First-principles data

Crystal & Symmetry & System & Functional & Result \\
\hline
La$_{3}$BiIn$_{4}$O$_{12}$ & Pm & - & LDA & V/N 13.7 Å³ per atom \\
Fe$_{2}$Co$_{3}$Ge & P-3m1 & (10-10) slab, 3.4 Å thick & HISS & vacuum work function 3.48 eV \\